Fe2NiPt (space group Pmmm); PBEsol; ΔH_f -0.12 eV per atom